With MACE-MPA-0 (machine-learned potential), we obtain for Y2TiMoCSi2 (space group Cm) (Cm order with 33% unlike pairs) an energy relative to the Cm order with 100% unlike pairs of 17.89 meV/atom. With r2SCAN, we obtain for Rb₄ZnCdGeSn (space group Cm) (Cm ordering, 50% unlike pairs) an energy relative to the Cm order with 100% unlike pairs of 3.572 meV/atom. With LDA, we obtain for Li2AgTaSeS3 (space group P1) (remark: doubtful: it includes the strain energy of another functional's geometry) an energy relative to the Cm order with 100% unlike pairs of 201.0 meV/atom. Calculations on Si₄CSn₂Ge (space group P1) with HSE06 (remark: doubtful: it includes the strain energy of another functional's geometry) yield an energy relative to the Cm order with 100% unlike pairs of -72.16 meV/atom.